Calculated properties

Formula, System, Theory, Result
"hydrogen-terminated Si(001)-2×1 surface, in-plane strain −1.5% (positive = tensile)", "neutral P atom on Si's site, 2.29 nm² cell", r²SCAN+rVV10, bond-averaged d(P–host) for P in the surface atomic layer 2.32 Å; mean distance from P in the second atomic layer to its bonded host neighbours 2.31 Å; mean length of the P atom's bonds to the host (in the third atomic layer (between the dimer rows)) 2.34 Å; mean length of the P atom's bonds to the host (in the third atomic layer (under a dimer row)) 2.30 Å; mean length of the P atom's bonds to the host (in the fourth atomic layer (between the dimer rows)) 2.35 Å; mean length of the P atom's bonds to the host (in the fourth atomic layer (under a dimer row)) 2.30 Å
Ge(001)-2x1:H, "neutral P atom on Ge's site, 1.28 nm² cell", r²SCAN+rVV10, "mean P-host bond distance (P in the 6th atomic layer) 2.42 Å; mean length of the P atom's bonds to the host (in the ninth atomic layer) 2.42 Å; mean length of the P atom's bonds to the host (in the top atomic layer, without that site's H) 2.39 Å"